Simulation summary

At the PBEsol level, Si: the Si(001) surface with 2 Sn and 2 H added, structure a123ba shows an energy difference ΔE with respect to the starting configuration of -0.65 eV.